Simulation summary

At the r2SCAN+rVV10 level, ordered In₂Te₀.₅Se₂.₅ (space group Pm, monoclinic) shows a CBM effective mass of 0.13 m0. According to r2SCAN+rVV10, Ra₂SrCl₆ (space group Immm, orthorhombic) has a net magnetic moment μ of 0.00 μB/atom. At the phonons alone in PBEsol, at 300 K level, Cu2Al3 (space group P-3m1) shows an electron mean free path at 300 K of 19.4 nm. At the r2SCAN level, Rb₂ZnO₂ (space group Cmcm, orthorhombic) shows a net magnetic moment μ of 0.00 μB/atom.